DFT results

an adlayer of atomic Cl on Al-terminated Al3Ti(110), 1.4 nm² cell | rev-vdW-DF2 (remark: not checked against measurements; the surface itself rearranges; may be far too high, as forms that rebuild the surface were set aside) | average formation energy per adsorbate with respect to Cl<sub>2</sub> gas, 10.0 adsorbates/nm²: -2.17 eV | average formation energy per adsorbate with respect to Cl<sub>2</sub> gas, 11.4 adsorbates/nm²: -2.04 eV | average formation energy per adsorbate with respect to Cl<sub>2</sub> gas, 12.9 adsorbates/nm²: -1.93 eV